Simulation summary

Q: What does MGGAC give for the (11-20) face of MoCo3Si5 in P3m1 (5.7 Å slab)?
A: The electronic density of states near the Fermi level (within about 0.2 eV) is 0.489 states/eV per atom.

Q: What does AM05 give for the (100) face of LaAuZn2In in I-4m2 (8.7 Å slab)?
A: The work function φ is 3.4 eV.

Q: What does MS0 give for TaIrO4 in C2/m (remark: doubtful: it includes the strain energy of another functional's geometry)?
A: The formation enthalpy is -1.8 eV per atom.

Task: estimate the DFT-PBEsol result for an O(N) center in MgZr3N in Pmmm (1 out of 6).
Answer: substitutional energy -1.5 eV

Task: estimate the PBEsol+DMFT result for the (010) face of C54 RuAl2 (8.0 Å slab).
Answer: maximum PM-phase persistent d-shell moment 0.087 Bohr magnetons, largest instantaneous d-shell magnetic moment 1.427 Bohr magnetons and m*/m_band 1.089

Q: What does r²SCAN+rVV10 give for the (001) surface of NiSi in Pmmn (9.4 Å film)?
A: The electronic density of states near the Fermi level (within about 0.2 eV) is 0.397 states/eV per atom.

Q: What does r²SCAN+D3(BJ) give for SnReS3Se in C2/m?
A: The cell volume per atom is 21 A^3/atom.

Q: What does EAM (force field) give for Ni4Cu3 in I4/mmm?
A: The lowest optical phonon frequency at Γ (imaginary shown as negative) is 83.57 1/cm.